Relaxed structures from a DFT study of these cases:
- C on O's site with added H near the interface of amorphous HfO2 on amorphous InGa3Zn2O8
- C on O's site near the interface of amorphous HfO2 on amorphous InGa3Zn2O8

They can include metastable forms and reference structures, such as a clean host or a free molecule. Learned potentials proposed many of the starting structures, and made any amorphous part.

A periodic cell (CGa30HHf40In10O159Zn20, charge +2, net moment 1 μB), relaxed in r2SCAN:
261
Lattice="11 0 0 0 11 0 0 0 25.96" pbc="T T T"
O 6.278 8.413 0.008
Ga 0.866 4.847 0.201
O 0.64 1.34 0.397
Ga 1.805 9.381 0.567
O 4.519 5.742 0.741
O 4.268 10.997 0.666
O 0.455 8.141 0.875
O 3.436 8.463 0.916
Zn 4.782 1.889 1.002
O 10.284 5.853 0.953
In 9.751 2.444 1.102
O 7.727 9.963 1.308
Zn 7.305 0.854 1.697
O 1.832 5.533 1.677
O 7.185 5.867 1.715
Zn 7.087 7.982 1.777
In 9.81 9.796 1.831
O 1.077 10.393 1.974
Ga 1.423 1.306 2.142
O 6.238 2.633 2.142
Zn 5.714 4.58 2.079
Ga 4.496 9.781 2.094
O 3.174 2.036 2.198
Ga 0.514 6.8 2.278
O 0.613 3.05 2.385
O 9.016 7.784 2.372
O 9.369 0.855 2.463
Ga 8.901 5.64 2.539
In 3.473 6.771 2.462
O 8.934 3.745 2.572
Zn 2.631 3.851 2.708
O 5.783 0.063 2.947
O 5.238 8.085 2.852
O 1.727 7.875 3.162
O 4.242 4.899 3.384
O 3.378 10.169 3.522
Zn 7.565 2.882 3.612
O 10.601 5.827 3.571
Zn 4.074 1.022 3.718
Ga 1.534 9.677 3.753
Ga 0.153 4.089 3.87
O 10.3 9.651 4.018
O 1.181 0.772 4.096
O 8.197 6.059 4.315
Ga 6.761 10.656 4.426
In 10.091 0.806 4.5
In 9.063 7.961 4.528
O 1.884 4.281 4.585
Ga 5.452 7.887 4.699
O 7.097 8.9 4.726
O 8.014 1.014 4.878
O 3.472 6.901 4.875
O 10.247 2.988 5.039
O 6.649 3.553 5.131
Ga 3.459 5.056 5.161
O 3.684 2.016 5.264
Ga 7.23 5.203 5.562
O 1.607 9.312 5.616
O 5.884 6.427 5.7
O 5.837 0.298 5.896
In 1.899 1.323 6.019
Zn 5.054 2.958 6.148
Ga 2.747 8.017 6.116
O 4.563 8.703 6.331
O 9.702 7.933 6.527
O 10.823 0.378 6.6
Ga 7.394 1.204 6.668
Zn 10.995 9.358 6.686
Ga 10.447 3.453 6.792
O 4.056 4.558 6.869
Ga 4.715 10.424 7.023
O 1.086 2.767 7.308
O 7.941 5.221 7.3
O 3.023 0.049 7.385
O 10.541 5.19 7.364
Zn 5.593 7.224 7.378
O 6.289 2.38 7.566
O 9.084 2.394 7.561
Ga 9.143 6.618 7.686
O 2.085 7.362 7.714
O 8.258 10.838 7.65
Ga 9.842 0.705 8.173
Zn 1.103 5.726 8.162
O 7.335 7.647 8.244
O 5.734 10.448 8.545
O 0.462 9.726 8.646
In 7.697 3.634 8.665
Ga 7.4 9.483 8.675
Ga 4.205 4.645 8.799
O 4.554 6.638 8.894
Ga 2.218 10.313 8.875
Zn 1.769 2.612 9.017
Zn 5.423 1.528 9.132
O 3.776 2.851 9.168
O 9.982 6.918 9.396
Ga 2.854 7.374 9.468
O 2.416 5.416 9.611
O 3.458 9.167 9.648
O 6.036 4.625 9.695
O 8.947 9.454 9.876
O 1.923 0.742 9.954
O 9.891 1.053 10.017
O 7.165 2.023 10.03
Ga 10.717 8.639 9.962
In 6.323 6.71 10.127
O 6.432 8.887 10.397
O 8.811 4.205 10.525
O 1.337 7.766 10.609
Ga 4.878 9.917 10.675
O 4.846 0.732 10.788
O 1.169 3.099 10.777
Ga 9.455 5.927 10.925
Ga 8.301 0.969 11.004
Zn 0.447 0.383 11.1
In 3.257 1.945 11.223
Zn 7.118 3.461 11.427
Ga 1.852 4.761 11.398
Ga 8.046 9.008 11.432
O 3.576 3.963 11.735
O 10.994 5.268 11.723
O 5.015 6.715 11.792
O 10.991 9.524 11.814
C 8.181 7.13 11.941
In 10.242 3.139 12.016
O 7.797 10.64 12.22
O 8.175 2.114 12.507
Ga 4.623 5.137 12.537
Ga 1.123 7.975 12.483
O 4.803 9.501 12.468
O 10.88 1.249 12.759
O 2.157 6.242 12.827
O 2.722 0.825 12.899
O 6.395 4.438 12.939
H 6.977 5.237 13.088
O 7.612 6.844 13.133
Zn 5.676 7.96 13.148
O 1.269 3.617 13.357
Zn 10.329 10.38 13.436
O 10.642 7.328 13.478
Zn 3.502 10.171 13.627
O 9.674 4.179 13.821
Hf 0.312 5.41 13.902
O 2.158 8.589 13.984
Hf 7.368 0.829 14.104
Hf 1.48 1.808 14.115
O 4.339 5.236 14.38
O 5.663 2.074 14.668
Hf 3.184 6.926 14.739
Zn 9.052 7.218 14.671
O 8.886 10.648 14.698
O 4.992 7.898 14.921
O 0.547 10.832 15.02
Hf 5.726 4.015 15.177
O 6.096 10.621 15.255
O 8.378 2.081 15.36
O 1.711 5.636 15.4
O 2.927 2.328 15.503
O 3.301 10.513 15.529
O 7.365 4.991 15.607
O 0.207 2.27 15.685
O 10.126 5.84 15.665
Hf 9.214 3.955 15.867
O 7.995 7.989 16.018
Hf 9.895 0.803 16.098
Hf 4.56 0.958 16.122
Hf 1.549 9.465 16.181
Hf 6.166 8.863 16.442
O 2.734 7.706 16.588
O 0.003 8.063 16.674
O 5.34 3.961 17.074
O 10.987 4.094 17.131
Hf 0.718 6.178 17.131
Hf 1.798 2.969 17.16
O 5.517 7.165 17.529
O 10.177 10.352 17.473
O 5.928 1.201 17.591
O 8.449 4.239 17.729
Hf 9.156 8.485 17.727
O 9.497 1.812 17.861
O 3.482 1.864 17.895
Hf 6.872 5.591 17.857
O 4.94 9.7 17.911
O 7.505 9.682 17.874
O 2.126 10.101 17.895
O 2.213 4.792 18.029
O 1.019 1.735 18.526
Hf 3.701 8.053 18.457
O 8.258 6.843 18.631
Hf 5.254 2.805 18.844
O 10.758 5.748 18.93
Hf 10.057 3.627 18.952
O 1.671 7.478 18.963
Hf 10.092 0.403 19.238
Hf 6.421 10.936 19.219
Hf 2.678 0.487 19.339
O 6.107 4.721 19.454
O 10.152 8.431 19.518
O 3.861 6.434 19.678
O 6.917 2.066 19.791
Hf 1.796 5.591 19.948
O 4.632 0.925 19.98
O 3.258 9.406 20.077
O 8.377 10.785 20.09
O 0.781 10.774 20.189
O 0.741 3.871 20.325
O 8.855 4.53 20.288
O 9.873 2.057 20.45
O 4.179 3.437 20.457
Hf 9.477 6.503 20.471
Hf 0.979 8.757 20.516
O 6.139 9.748 20.911
O 2.362 1.599 21.124
Hf 4.744 5.319 21.224
Hf 7.583 3.255 21.291
O 0.423 6.782 21.267
O 8.044 7.68 21.294
Hf 0.554 2.26 21.556
O 2.667 5.587 21.762
Hf 8.107 9.626 21.798
Hf 4.374 9.046 21.878
O 10.274 9.439 21.924
Hf 4.197 2.014 22.038
O 6.643 4.906 22.006
O 5.291 7.182 22.021
O 2.292 8.433 22.141
O 6.217 2.143 22.502
O 9.156 5.748 22.492
O 4.231 10.965 22.522
O 8.706 2.815 22.912
O 4.247 3.979 22.924
Hf 7.242 6.688 22.962
O 0.487 3.469 23.128
Hf 1.639 6.763 23.1
O 0.432 0.927 23.239
O 7.177 8.722 23.466
O 8.671 10.761 23.465
Hf 10.662 10.14 23.736
Hf 9.672 4.367 23.857
O 3.172 1.717 24.014
O 0.358 8.206 23.983
O 4.271 8.924 24.017
Hf 7.103 2.211 24.412
O 3.103 6.361 24.42
O 0.312 5.788 24.515
O 5.797 5.975 24.474
Hf 3.927 10.861 24.568
O 6.076 0.319 24.697
Hf 1.275 2.174 24.682
Hf 4.146 4.486 24.817
O 8.456 6.644 24.752
O 8.028 3.958 25.024
O 1.921 10.309 24.962
Hf 7.503 9.956 25.138
O 5.428 3.004 25.413
Hf 10.193 7.359 25.397
Hf 4.635 7.464 25.368
O 10.672 3.499 25.526
O 2.332 3.819 25.489
O 9.598 9.42 25.474
Zn 7.217 5.5 25.814
O 8.22 1.309 25.882

A periodic cell (CGa30HHf40In10O159Zn20, charge +2, net moment 1 μB), relaxed in r2SCAN:
261
Lattice="11 0 0 0 11 0 0 0 25.96" pbc="T T T"
O 6.296 8.393 0.013
Ga 0.86 4.859 0.188
O 0.617 1.327 0.365
Ga 1.811 9.351 0.545
O 4.514 5.739 0.725
O 4.283 10.978 0.661
O 0.553 8.031 0.812
O 3.45 8.45 0.91
Zn 4.758 1.884 0.967
O 10.264 5.838 0.957
In 9.734 2.421 1.082
O 7.695 9.953 1.344
Zn 7.275 0.844 1.732
O 1.823 5.489 1.689
O 7.18 5.856 1.709
Zn 7.082 7.961 1.792
In 9.777 9.805 1.854
O 1.02 10.347 1.939
Zn 5.697 4.57 2.048
Ga 1.394 1.271 2.115
O 6.204 2.607 2.139
Ga 4.494 9.748 2.087
O 3.145 2.006 2.16
Ga 0.508 6.767 2.275
O 0.577 3.001 2.397
In 3.464 6.742 2.449
O 9.04 7.773 2.35
O 9.33 0.855 2.489
O 8.916 3.718 2.548
Ga 8.905 5.606 2.509
Zn 2.606 3.815 2.684
O 5.224 8.047 2.861
O 5.775 0.025 2.99
O 1.715 7.837 3.171
O 4.233 4.854 3.36
O 3.338 10.147 3.475
Zn 7.536 2.91 3.581
O 10.595 5.791 3.574
Zn 4.068 0.991 3.66
Ga 1.505 9.642 3.735
Ga 0.144 4.05 3.887
O 10.31 9.61 4.03
O 1.166 0.729 4.066
O 8.185 6.013 4.287
In 10.083 0.796 4.509
In 9.081 7.897 4.517
Ga 6.755 10.578 4.457
O 1.883 4.217 4.577
Ga 5.46 7.81 4.702
O 7.109 8.814 4.699
O 3.481 6.835 4.87
O 8.038 0.863 4.989
O 10.22 2.974 5.07
O 6.678 3.503 5.139
Ga 3.465 4.981 5.141
O 3.716 1.941 5.233
Ga 7.258 5.156 5.564
O 1.624 9.282 5.608
O 5.909 6.372 5.723
O 5.878 0.127 5.992
In 1.934 1.229 5.974
Zn 5.109 2.837 6.121
Ga 2.754 7.967 6.095
O 4.578 8.608 6.354
O 9.719 7.841 6.523
O 10.813 0.309 6.56
Zn 10.973 9.3 6.626
Ga 7.441 0.969 6.776
Ga 10.463 3.373 6.84
O 4.089 4.441 6.815
Ga 4.746 10.284 7.122
O 1.1 2.637 7.287
O 7.925 5.175 7.32
Zn 5.671 7.175 7.403
O 3.058 10.986 7.369
O 10.489 5.097 7.465
O 6.308 2.209 7.553
O 9.127 2.296 7.648
Ga 9.146 6.572 7.743
O 2.065 7.384 7.708
O 8.336 10.681 7.858
Ga 9.95 0.598 8.213
Zn 0.953 5.877 8.258
O 7.413 7.56 8.347
In 7.624 3.535 8.604
O 0.389 9.822 8.639
Ga 4.188 4.543 8.713
O 5.791 10.311 8.651
Ga 2.222 10.221 8.823
O 4.581 6.568 8.869
Ga 7.462 9.352 8.911
Zn 1.846 2.407 8.959
Zn 5.445 1.414 9.15
O 3.799 2.731 9.155
O 10.254 7.009 9.351
Ga 2.92 7.318 9.418
O 5.944 4.477 9.541
O 2.411 5.34 9.516
O 3.54 9.103 9.478
O 2.074 0.601 9.973
O 7.217 1.919 10.012
O 9.935 0.915 10.069
In 6.329 6.516 10.146
Ga 10.804 8.787 10.06
O 8.936 9.222 10.276
O 1.459 7.832 10.568
O 6.448 8.718 10.554
O 1.163 2.84 10.723
O 8.445 4.254 10.659
Ga 4.857 9.812 10.656
O 4.952 0.637 10.857
Ga 8.349 0.877 11.029
Ga 9.944 6.401 11.133
Zn 0.589 0.515 11.15
In 3.356 1.863 11.234
Ga 1.846 4.527 11.171
C 8.24 5.476 11.209
Zn 6.839 3.125 11.492
O 0.105 5.03 11.521
O 3.501 3.917 11.686
O 5.078 6.576 11.805
Ga 7.88 8.954 11.805
O 0.205 9.632 11.868
In 10.22 3.093 12.087
H 7.658 5.442 12.137
O 7.611 10.698 12.277
Ga 1.299 8.051 12.438
O 4.428 9.257 12.353
O 8.296 2.079 12.483
Ga 4.589 5.029 12.564
O 10.575 7.195 12.749
O 10.924 1.258 12.818
O 2.758 0.867 12.945
O 6.085 4.004 12.907
O 2.214 6.364 12.899
O 7.61 7.76 13.112
Zn 5.629 7.938 13.135
O 1.278 3.649 13.357
Zn 10.416 10.422 13.481
O 9.716 4.282 13.726
Zn 3.491 10.181 13.661
Hf 0.401 5.47 13.788
Hf 7.362 0.85 14.143
O 2.004 8.623 14.12
Hf 1.504 1.852 14.153
O 4.361 5.27 14.424
Zn 8.469 6.869 14.647
O 5.669 2.049 14.749
O 8.93 10.717 14.705
Hf 3.189 6.944 14.764
O 4.943 7.976 14.935
Hf 5.863 4.059 15.018
O 0.576 10.956 15.092
O 8.382 2.184 15.335
O 7.492 5.146 15.307
O 6.116 10.63 15.26
O 1.701 5.643 15.384
O 2.91 2.368 15.54
O 10.162 5.996 15.458
O 3.323 10.542 15.538
O 0.144 2.411 15.64
Hf 9.312 4.039 15.775
Hf 9.891 0.902 16.111
Hf 4.563 1.008 16.152
O 7.89 7.901 16.168
Hf 1.539 9.52 16.192
Hf 6.132 8.909 16.469
O 2.663 7.714 16.623
O 10.975 8.159 16.689
O 5.547 4.034 16.997
O 10.992 4.227 17.088
Hf 0.723 6.29 17.087
Hf 1.804 3.08 17.163
O 10.144 10.444 17.491
O 5.933 1.252 17.611
O 8.456 4.4 17.576
O 5.436 7.23 17.552
Hf 9.13 8.553 17.734
O 9.474 1.914 17.868
O 3.504 1.987 17.914
Hf 6.842 5.71 17.851
O 4.929 9.77 17.947
O 7.494 9.771 17.877
O 2.161 10.161 17.901
O 2.216 4.894 18.031
O 1.018 1.815 18.478
Hf 3.654 8.14 18.476
O 8.225 6.936 18.695
Hf 5.29 2.91 18.794
Hf 10.017 3.729 18.9
O 10.737 5.848 18.888
O 1.634 7.576 18.983
Hf 6.402 10.996 19.241
Hf 10.053 0.485 19.251
Hf 2.671 0.57 19.334
O 6.044 4.866 19.417
O 10.124 8.515 19.533
O 3.815 6.539 19.719
O 6.915 2.159 19.787
Hf 1.762 5.684 19.938
O 4.627 0.976 19.993
O 3.228 9.489 20.104
O 8.356 10.86 20.128
O 8.776 4.598 20.189
O 0.757 10.867 20.173
O 0.692 3.951 20.283
O 9.833 2.158 20.449
O 4.217 3.483 20.435
Hf 9.456 6.557 20.444
Hf 0.945 8.841 20.538
O 6.138 9.789 20.943
O 2.348 1.694 21.111
Hf 4.725 5.363 21.208
Hf 7.624 3.286 21.309
O 0.4 6.845 21.264
O 8.058 7.731 21.325
Hf 0.533 2.351 21.543
O 2.632 5.602 21.755
Hf 8.102 9.671 21.826
Hf 4.358 9.077 21.874
O 10.277 9.519 21.935
Hf 4.208 2.048 22.006
O 6.63 4.923 21.98
O 5.301 7.215 22.032
O 2.278 8.465 22.154
O 9.136 5.708 22.425
O 6.23 2.164 22.496
O 4.204 10.995 22.515
O 4.238 4.002 22.904
Hf 7.243 6.696 22.941
O 8.706 2.84 22.953
O 0.467 3.523 23.129
Hf 1.623 6.787 23.09
O 0.429 0.965 23.216
O 7.233 8.719 23.512
O 8.674 10.793 23.509
Hf 10.666 10.182 23.759
Hf 9.63 4.43 23.901
O 3.161 1.741 24.02
O 0.302 8.221 23.96
O 4.285 8.948 24.013
Hf 7.104 2.2 24.409
O 3.104 6.381 24.403
O 0.311 5.812 24.522
O 5.801 5.977 24.463
Hf 3.915 10.885 24.557
O 6.061 0.319 24.681
Hf 1.258 2.205 24.661
O 8.507 6.511 24.705
Hf 4.136 4.493 24.797
O 1.912 10.296 24.948
O 8.021 3.915 25.09
Hf 7.496 9.978 25.171
Hf 4.641 7.473 25.346
O 5.416 3.007 25.4
Hf 10.184 7.377 25.404
O 10.667 3.506 25.527
O 2.324 3.838 25.477
O 9.6 9.422 25.526
Zn 7.192 5.485 25.808
O 8.194 1.262 25.898

A periodic cell (CGa30HHf40In10O159Zn20, charge +3), relaxed in r2SCAN:
261
Lattice="11 0 0 0 11 0 0 0 25.96" pbc="T T T"
Ga 0.928 4.875 0.215
O 0.663 1.344 0.377
Ga 1.863 9.366 0.56
O 4.354 0.002 0.669
O 4.568 5.762 0.738
O 0.644 8.015 0.812
O 3.512 8.481 0.923
Zn 4.8 1.908 0.986
O 10.315 5.851 0.974
In 9.749 2.475 1.089
O 7.734 9.977 1.345
O 1.868 5.528 1.723
O 7.234 5.894 1.708
Zn 7.318 0.865 1.759
Zn 7.136 7.989 1.785
In 9.815 9.842 1.863
O 1.042 10.362 1.947
Zn 5.76 4.592 2.033
Ga 1.419 1.308 2.121
Ga 4.559 9.79 2.107
O 3.176 2.037 2.169
O 6.235 2.633 2.177
Ga 0.526 6.798 2.305
O 0.628 3.06 2.398
In 3.501 6.799 2.428
O 9.102 7.82 2.368
O 9.383 0.886 2.475
Ga 8.926 5.617 2.542
O 8.911 3.731 2.589
Zn 2.643 3.851 2.687
O 5.299 8.091 2.855
O 5.814 0.062 3.025
O 1.716 7.883 3.212
O 4.283 4.877 3.338
O 3.381 10.202 3.477
O 10.593 5.817 3.594
Zn 4.112 1.053 3.674
Zn 7.53 2.913 3.665
Ga 1.556 9.707 3.731
Ga 0.187 4.094 3.891
O 1.181 0.772 4.06
O 10.275 9.683 4.096
O 8.152 6.086 4.296
In 10.074 0.835 4.501
In 9.051 7.965 4.522
Ga 6.728 10.641 4.542
O 1.904 4.362 4.617
Ga 5.48 7.831 4.709
O 3.568 6.938 4.776
O 7.092 8.878 4.8
O 7.981 1.026 4.919
O 10.258 2.973 5.029
Ga 3.559 5.078 5.07
O 3.717 2.067 5.209
O 6.67 3.583 5.233
Ga 7.3 5.238 5.634
O 1.65 9.389 5.61
O 5.853 6.356 5.768
In 1.952 1.299 5.961
Ga 2.739 8.015 6.015
O 5.849 0.248 6.061
Zn 5.035 2.956 6.197
O 4.537 8.707 6.327
O 9.719 7.897 6.516
Zn 10.958 9.377 6.548
O 10.839 0.421 6.583
Ga 7.408 1.248 6.717
Ga 10.447 3.35 6.799
O 3.757 4.567 6.897
O 1.186 2.798 7.249
Ga 4.699 10.36 7.165
O 10.837 5.079 7.258
O 8.152 5.244 7.313
O 3.026 0.111 7.396
Zn 1.763 5.112 7.382
Zn 5.452 7.242 7.393
O 2.015 7.142 7.457
O 6.259 2.397 7.619
O 9.071 2.351 7.588
Ga 9.604 6.425 7.596
O 8.253 10.8 7.636
Ga 9.864 0.6 8.191
O 7.013 7.714 8.446
O 0.272 9.772 8.598
In 7.694 3.673 8.681
Ga 7.423 9.481 8.659
Ga 2.078 10.286 8.77
O 5.712 10.334 8.751
Ga 4.161 4.613 8.915
O 4.392 6.581 8.865
Zn 1.753 2.493 8.998
Zn 5.401 1.548 9.237
O 3.766 2.802 9.191
Ga 2.601 7.26 9.261
O 3.357 9.066 9.276
O 9.874 6.968 9.368
O 2.351 5.301 9.49
O 6.008 4.653 9.669
O 1.896 0.664 9.935
O 9.831 0.991 10.011
Ga 10.606 8.663 9.974
O 8.755 9.419 9.999
O 7.132 2.059 10.053
In 6.083 6.745 10.117
O 8.756 4.246 10.53
O 1.255 7.791 10.519
Ga 4.618 9.865 10.536
O 1.076 3.013 10.72
O 4.765 0.669 10.854
Ga 9.47 5.943 10.886
Ga 8.26 0.982 11.019
O 6.15 8.723 11.027
Zn 0.424 0.419 11.108
Ga 1.758 4.702 11.21
In 3.176 1.918 11.261
Zn 7.081 3.49 11.45
O 0.022 5.295 11.648
Ga 7.939 9.023 11.638
O 3.447 3.958 11.711
O 4.957 6.537 11.829
O 10.952 9.539 11.798
In 10.186 3.151 12.057
O 3.752 9.285 12.093
C 8.306 7.108 12.157
O 7.625 10.718 12.229
Ga 1.156 8.034 12.434
O 8.143 2.145 12.519
O 10.786 1.238 12.719
Ga 4.474 5.05 12.657
O 2.142 6.355 12.847
Zn 5.164 8.182 12.819
O 2.545 1.001 12.969
O 6.235 4.268 13.006
O 7.616 6.615 13.041
H 6.848 5.031 13.177
O 1.112 3.629 13.319
O 10.571 7.352 13.363
Zn 10.257 10.457 13.422
Zn 3.154 10.272 13.571
O 9.516 4.363 13.694
Hf 0.291 5.436 13.84
Hf 7.231 0.885 14.078
O 1.924 8.636 14.124
Hf 1.294 1.885 14.265
O 4.245 5.207 14.483
Hf 3.109 6.979 14.723
O 4.955 7.966 14.715
O 8.765 10.683 14.65
O 5.445 1.943 14.777
Zn 9.569 7.56 14.978
O 0.405 10.968 15.117
O 6.082 10.517 15.173
O 10.588 2.405 15.326
Hf 5.582 3.902 15.259
O 1.679 5.677 15.343
O 8.067 2.09 15.439
O 3.089 10.657 15.463
O 7.22 4.915 15.621
O 2.541 2.575 15.652
Hf 9.158 3.946 15.717
O 10.179 5.767 15.67
O 8.083 7.995 16.032
Hf 9.672 0.834 16.095
Hf 1.453 9.544 16.212
Hf 4.674 0.6 16.295
Hf 6.188 8.73 16.29
O 2.644 7.739 16.578
O 10.905 8.056 16.608
O 0.179 3.987 17.131
Hf 0.749 6.161 17.098
O 5.259 3.944 17.164
O 5.518 7.162 17.445
O 4.796 9.749 17.45
Hf 2.017 3.094 17.457
O 10.164 10.357 17.485
O 8.548 4.301 17.645
O 6.08 1.149 17.68
Hf 6.905 5.565 17.806
Hf 9.088 8.529 17.832
O 3.604 1.769 17.938
O 9.508 1.827 17.892
O 7.399 9.636 17.929
O 2.172 10.06 17.936
O 2.342 5.018 18.029
Hf 3.682 8.12 18.398
O 1.081 1.654 18.554
O 8.237 6.842 18.658
Hf 5.37 2.779 18.885
Hf 10.104 3.63 18.881
O 10.796 5.767 18.892
O 1.703 7.571 19.019
Hf 10.284 0.457 19.215
Hf 6.641 0.029 19.347
Hf 2.795 0.435 19.394
O 6.184 4.72 19.441
O 10.164 8.413 19.56
O 3.924 6.515 19.683
O 7.071 2.091 19.847
O 4.779 0.944 20.039
Hf 1.855 5.686 19.96
O 3.539 9.459 20.016
O 8.56 10.789 20.11
O 0.896 3.872 20.191
O 8.911 4.516 20.232
O 0.906 10.744 20.232
O 4.247 3.451 20.442
O 9.99 2.092 20.463
Hf 9.508 6.471 20.451
Hf 0.942 8.757 20.583
O 6.295 9.803 20.99
O 2.455 1.612 21.119
Hf 4.81 5.348 21.183
Hf 7.698 3.296 21.347
O 0.451 6.758 21.297
O 8.143 7.694 21.324
Hf 0.662 2.346 21.544
O 2.74 5.609 21.761
Hf 4.487 9.059 21.865
Hf 8.242 9.634 21.852
Hf 4.283 2.031 22.046
O 6.693 4.922 21.998
O 5.39 7.2 22.026
O 10.381 9.456 21.977
O 2.383 8.433 22.082
O 9.188 5.679 22.436
O 6.295 2.165 22.52
O 4.284 10.974 22.526
O 4.309 3.997 22.912
O 8.764 2.842 22.988
Hf 7.319 6.689 22.954
O 0.542 3.528 23.125
Hf 1.72 6.781 23.107
O 0.522 0.967 23.224
O 7.335 8.711 23.517
O 8.788 10.779 23.52
Hf 10.78 10.184 23.793
Hf 9.706 4.428 23.924
O 3.236 1.737 24.032
O 0.431 8.225 23.987
O 4.345 8.933 24.015
Hf 7.161 2.211 24.436
O 3.184 6.378 24.414
O 0.391 5.811 24.53
O 5.875 5.978 24.479
Hf 3.989 10.871 24.564
O 6.132 0.316 24.675
Hf 1.328 2.214 24.68
O 8.597 6.502 24.707
Hf 4.205 4.5 24.8
O 1.968 10.312 24.962
O 8.112 3.907 25.144
Hf 7.578 9.993 25.173
O 5.483 3.021 25.424
Hf 10.271 7.378 25.41
Hf 4.721 7.477 25.363
O 10.745 3.518 25.544
O 2.395 3.848 25.5
O 9.69 9.425 25.546
Zn 7.279 5.495 25.815
O 8.245 1.261 25.909
O 6.377 8.402 25.952
